First-principles data

crystal; case; method; remark; lattice thermal conductivity at 300 K with defect scattering from the mass difference only [W/mK]
3C-SiC; substitutional yttrium impurity at the carbon site, q = +3, Y relaxed off-site, no electron–phonon scattering, defect density 1e20 cm⁻³; PBEsol (partly with r2SCAN force constants) + T-matrix and Boltzmann transport; "the same calculation in r2SCAN missed its lab check on dopants that give free carriers; may not be converged in the phonon mesh; from a small supercell, whose images affect the defect strongly"; 201